Calculated properties

Calculations on AlCl3 adsorbed on α-quartz SiO2(10-10) with 7.6 vicinal silanols per nm² (coverage 0.76 per nm², intact) with r²SCAN+rVV10 yield a shortest bond from adsorbate Al to surface O of 1.85 Å, a shortest hydrogen bond (O-H···Cl, from the surface's H to the acceptor) of 2.23 Å and a largest change in Al-Cl bond length on adsorption of 0.064 Å. Calculations on AlCl3 adsorbed on Si(100)-(2×1), with one OH and one H on each dimer, and every OH on the same side of the row (coverage 0.85 per nm², intact) with r²SCAN+rVV10 yield a shortest bond from adsorbate Al to surface O of 1.84 Å, a shortest hydrogen bond (O-H···Cl, from the surface's H to the acceptor) of 2.37 Å and a largest change in Al-Cl bond length on adsorption of 0.073 Å.